Task: estimate the HSEsol result for BaCN2 [I4/mcm].
Answer: computed direct band gap 3.90 eV, computed energy gap including spin-orbit interaction 3.75 eV, ρ_calc 4.67 g cm⁻³ and ΔE vs. competing phases 5 meV/atom
As measured, BaCN2 (orthorhombic, Pn21a or Pnma) has a density of 3.11 g/cm³ (single crystal, X-ray density, X-ray diffraction).

Task: estimate the HSE result for CaRu2O6 [P-31m, trigonal].
Answer: computed direct band gap 2.52 eV

Q: What does HSE give for Zr2N2Te [C2/c]?
A: The computed direct band gap is 1.63 eV and the computed energy gap including spin-orbit interaction is 1.46 eV.

Q: What does HSE give for BiAs3O6 [P-1]?
A: The computed direct band gap is 4.23 eV, the computed energy gap including spin-orbit interaction is 3.69 eV, the ρ_calc is 4.76 g cm⁻³ and the ΔE vs. competing phases is 45 meV/atom.

Task: estimate the HSEsol result for chalcopyrite cadmium germanium diarsenide [I-42d, tetragonal].
Answer: computed direct band gap 0.54 eV, ρ_calc 5.67 g cm⁻³ and ΔE vs. competing phases -22 meV/atom
Experiment gives CdGeAs2 (I-42d) a band gap of 0.53 eV and a density of 5.6 g/cm³ (crystalline state).

Q: What does HSE give for rhombohedral neodymium aluminum oxide (remark: 4f levels left out)?
A: The computed direct band gap is 5.79 eV.

Task: estimate the B3LYP result for Cu2SiO3 [Cmc21].
Answer: computed direct band gap 3.23 eV, ρ_calc 4.19 g cm⁻³ and ΔE vs. competing phases 124 meV/atom

Q: What does HSE give for S4O11 [P21, monoclinic]?
A: The computed direct band gap is 5.05 eV.

Q: What does HSE give for Ba2Sn3O8 [C2/m, monoclinic]?
A: The computed direct band gap is 4.39 eV and the computed energy gap including spin-orbit interaction is 3.86 eV.

Task: estimate the HSE result for Ba9Ni4Sn5O27 [Cm, monoclinic].
Answer: computed direct band gap 3.37 eV and computed energy gap including spin-orbit interaction 3.30 eV

Q: What does HSE give for KBiO(SO4) [I-4, tetragonal]?
A: The computed direct band gap is 3.59 eV and the computed energy gap including spin-orbit interaction is 3.34 eV.

Task: estimate the HSE result for Sr2Sn [P-62m, hexagonal].
Answer: computed direct band gap 0.06 eV and computed energy gap including spin-orbit interaction 0.00 eV

Task: estimate the HSE result for Cs2ZnSnSe4 [P42/mcm, tetragonal].
Answer: computed direct band gap 1.87 eV

Q: What does HSE give for cubic yttrium sesquioxide?
A: The computed direct band gap is 5.71 eV.
Measurements on it find a band gap of 5.6 eV (cubic).

Task: estimate the HSE result for MgZnAl4As4Te2 [Pmc21, orthorhombic].
Answer: computed direct band gap 2.39 eV

Q: What does HSE give for zinc metaborate [C2/c, monoclinic]?
A: The computed direct band gap is 6.80 eV.

Q: What does HSE give for ZnS [P42/mnm]?
A: The computed direct band gap is 3.52 eV.
Experiment gives ZnS (zinc blende, F-43m) a band gap of 3.68 eV (direct, bulk).

Q: What does HSE give for TlNdSe2 [R-3m] (remark: 4f levels left out)?
A: The computed direct band gap is 2.48 eV and the computed energy gap including spin-orbit interaction is 1.74 eV.

Q: What does r²SCAN give for Li5Ag4AuSc6In4O20 [C2/m, monoclinic]?
A: The computed direct band gap is 2.45 eV.

Q: What does HSE give for PbNb8O21 [P2/c, monoclinic]?
A: The computed direct band gap is 3.94 eV and the computed energy gap including spin-orbit interaction is 3.79 eV.

Task: estimate the HSE result for scheelite lithium yttrium tetrafluoride.
Answer: computed direct band gap 10.34 eV
In the lab, LiYF4 (I41/a) shows a band gap of 10.5 eV.

Task: estimate the HSE result for Gd3Bi3Cd2TeO13 [C2/m, monoclinic].
Answer: computed direct band gap 2.12 eV

Q: What does HSE give for AcAsS [C2/m, monoclinic]?
A: The computed direct band gap is 0.99 eV and the computed energy gap including spin-orbit interaction is 0.96 eV.

Q: What does r²SCAN give for SrCu2Te2 [Pnma, orthorhombic]?
A: The computed direct band gap is 1.15 eV.